RbAuI$_{4}$O$_{12}$ (No. 1), neutral gold interstitial, 36-atom cell / HLE16 / net spin magnetisation per cell 1 Bohr magnetons / highest spin moment of any atom 0.409 Bohr magnetons
InCuFe$_{2}$Se$_{4}$ (No. 121), neutral iron vacancy, 32-atom cell / r2SCAN (remark: doubtful: the moment doesn't fit the electron count, so bands are partly filled on this k-mesh) / net spin magnetisation per cell 5.812 Bohr magnetons / highest spin moment of any atom 3.618 Bohr magnetons
(010) Na$_{2}$TlAs surface (No. 11), 9.1 Å film / optPBE-vdW / ionisation energy 3.46 eV
Ta$_{3}$Nb$_{4}$CN$_{6}$ (No. 156), nitrogen-site arsenic (site 1 of 6), 16.7% As / r2SCAN / density of electronic states g(E) within roughly 0.4 eV on either side of the Fermi level 0.272 states/eV per atom
Co$_{4}$NiAl$_{3}$ (No. 160) / PET-OMat-S (machine-learned potential) / enthalpy of formation -0.06 eV per atom
CuBS$_{2}$ (No. 122), copper-site platinum, 1 in 8 / PBEsol (remark: doubtful) / ΔE$_{sub}$ 1.61 eV
In$_{5}$As$_{2}$Sb$_{3}$ (No. 8) / PBEsol / bulk modulus B$_{0}$ 47 GPa
Mg$_{10}$LaPd$_{2}$ (No. 2), neutral hydrogen interstitial defect, 26-atom cell / r2SCAN / largest host-atom relaxation distance 0.142 Å
Hf$_{4}$TeS$_{3}$H$_{4}$Br$_{4}$ (No. 160) / rev-vdW-DF2 / enthalpy of formation -1.27 eV per atom
AlB2P2As (I-4m2), (100) surface, 5.2 Å film / PBEsol (remark: doubtful: the cell's symmetry or starting geometry may have kept it from a lower structure) / work function 5.15 eV
ZrSn$_{3}$Se$_{8}$ (No. 10), 2D sheet, 2 layers / HSE06+D3 / ⟨d$_{NN}$⟩ 2.687 Å / distance between the outermost atomic planes 9.581 Å / mean layer spacing 6.381 Å
(10-10) YGa$_{3}$Al$_{2}$ surface (No. 164), 3.9 Å film / HSE06 (remark: doubtful) / density of electronic states g(E) within roughly 0.2 eV on either side of the Fermi level 0.315 states/eV per atom
Pb$_{2}$CdO$_{2}$I$_{2}$, 2D sheet / HISS / electron affinity (EA) 2.80 eV
(100) ZrTiAs surface (No. 139), 5.6 Å film / r2SCAN / surface energy γ 1.99 J m-2
ScZrN$_{2}$ (No. 166), nitrogen-site oxygen, 1 in 14 / HISS / density of electronic states g(E) within roughly 0.4 eV on either side of the Fermi level 0.189 states/eV per atom
Li$_{2}$PdBr$_{6}$ (No. 162), neutral bromine vacancy, 27-atom cell / GW (G0W0@r2SCAN) / calculated largest energy gap near the Fermi level 2.084 eV / calculated HOMO-LUMO energy gap ΔE$_{HL}$ 2.084 eV